{"formula": "Ga1 In5 P3 Sb3", "sg": "Pmm2, #25", "xc": "PET-MAD-S 1.6 (machine-learned potential)", "shear modulus (VRH average) [GPa]": 26.71, "E_VRH [GPa]": 68.66, "highest zone-center phonon frequency of the computed cell [cm-1]": 325.4, "νH": 0.285, "HV (empirical estimate) [GPa]": 4.032, "longitudinal acoustic velocity (polycrystalline average) [km s⁻¹]": 4.116}